Simulation summary

[r²SCAN+rVV10, against HSE06's band edges] Mg4 Se3 Te1 (space group I-42m), Li-on-Mg substitution (Li(Mg)): acceptor level above the VBM = 1.27 eV, depth of the deepest CTL from the closest band edge = 1.27 eV, acceptor-related photoluminescence band maximum ħω_max = 1.41 eV, classical energy barrier to non-radiative capture at the defect = 0.78 eV